Simulation summary

compound & case & functional & remark & result \\
\hline
clean tungsten (110) surface & reaction HfI4 → HfI3* + I* at a full inhibitor layer of aniline (bound by aniline → C6H6N* + ½ H2; 2.7 per nm²), 1.48 nm² supercell, gas pressure 10 Pa & transition-state theory on optB88-vdW//r2SCAN+rVV10 & not checked against measurements; a higher saddle may lie on the way; the product can fall back, so it assumes a further step that takes 1 s; with estimated vibrations & log10(net TOF / s⁻¹) at 150 °C, without competing reactions 0.9; log10(net TOF / s⁻¹) at 250 °C, without competing reactions -2.0; log10(net TOF / s⁻¹) at 350 °C, without competing reactions -4.0 \\
Si(110) slab with one H adsorbed on each Si atom of the top layer & reaction Si-H* + MoOCl4 → Si-(MoOCl4·H)*, 1.25 nm² supercell, gas pressure 10 Pa & transition-state theory on rev-vdW-DF2//r2SCAN+rVV10 & this method missed its lab check on sticking probabilities; an electron probably moves on adsorption; the path was followed in a higher electronic state; the product can fall back, so it assumes a further step that takes 1 s; with estimated vibrations & log10(net TOF / s⁻¹) at 150 °C, without competing reactions -8.8; log10(net TOF / s⁻¹) at 250 °C, without competing reactions -9.2; log10(net TOF / s⁻¹) at 350 °C, without competing reactions -9.5; log10(net TOF / s⁻¹) at 450 °C, without competing reactions -9.6 \\